Computed values

Crystal; Symmetry; System; Method; Remark; Average electron effective mass [m₀]
K2Li2HfS4; C2/m; +1.12% shear strain between [010] and [001]; HSE06 hybrid DFT; doubtful; 0.53
PbCd3S4; Pm, #6; -; HSE06 hybrid DFT; -; 0.29
CS2; P42/mnm, #136; +2.25% biaxial strain in the (001) plane; r2SCAN+rVV10; doubtful; 1.43
Cu2CdSiSe3Te; Cm, #8; -; DFT (PBEsol); -; 0.05
Pb4CdS2Se3; R-3m; on the lattice of Pb4MgS2Se3; HSE06 hybrid DFT; doubtful; 0.16
γ-TaNO; -; +0.8% biaxial strain in the (100) plane; DFT (PBEsol); -; 1.19
Ba3ZrHf2O9; P4/mmm, #123; at 3 GPa; DFT (PBEsol); -; 0.50
YCrO3; Pnma, #62; +0.8% uniaxial strain along [100]; r2SCAN meta-GGA; "not the ground state; doubtful: the result may have an error that comes from the set-up or the analysis"; 1.60
SeO3; Cmcm, #63; at 1 GPa; rev-vdW-DF2; -; 0.59
C12H10Cl2HgN2O4; P-1, #2; at 2 GPa; rVV10; -; 3.30
S; P21/c; -1% biaxial strain in the (010) plane; r2SCAN+D3(BJ); doubtful: the result may have an error that comes from the set-up or the analysis; 2.03
C6NH6Br3; P21/m, #11; -3% biaxial strain in the (001) plane; rev-vdW-DF2; doubtful; 2.90
LiTiIrSn; F-43m, #216; -; DFT-LDA; -; 0.85
GaAlSe3; Cmc21, #36; -1% uniaxial strain along [001]; r2SCAN+D3(BJ); -; 0.21
KRbLa2O4; P-6m2, #187; -; r2SCAN meta-GGA; -; 0.86
SiH8; I-4m2; at 1 GPa; DFT-LDA; -; 0.53
C6F4Br2; P21/c; on the lattice of C6F4I2; r2SCAN+D3(BJ)-ATM; -; 0.72
LiLuRhSb; F-43m, #216; -; r2SCAN+SOC; -; 0.33
Cs2AgBr7; I4/mmm, #139; on the lattice of Rb2AgBr7; LAK; -; 0.23
AuCl3; P21/c; +1% biaxial strain in the (001) plane, other dimensions held; DFT-LDA; -; 2.54
InGaAl5Sb7; R3m, #160; -; r2SCAN meta-GGA; -; 0.09
C10H6O2; P-1; -; r2SCAN+D3(BJ); -; 2.15
In2Ga2AlSb5; C2221, #20; -; r2SCAN meta-GGA; -; 0.03
C10H6Te2; P-1, #2; at 0.5 GPa; r2SCAN+D3(BJ)-ATM; -; 1.55
LiZrRhSn; F-43m, #216; -; M06-SX; -; 2.10
CF2OS; P21/c, #14; -; r2SCAN+D3(BJ); -; 3.29
CaSbAsO6; P-31m; on the lattice of SrSbAsO6; mBJ; -; 0.73
Li4CoSn2S7; C2, #5; -; mBEEF; doubtful; 1.86
C14H4S12; P-1, #2; -; r2SCAN meta-GGA; -; 2.42
InAlS2; I-42d, #122; -; r2SCAN meta-GGA; -; 0.41
Cs2Rb2AgAuP2; C2, #5; -; HSE06 hybrid DFT; -; 0.46
CsLi2AsO4; I-42m, #121; -; r2SCAN meta-GGA; -; 0.50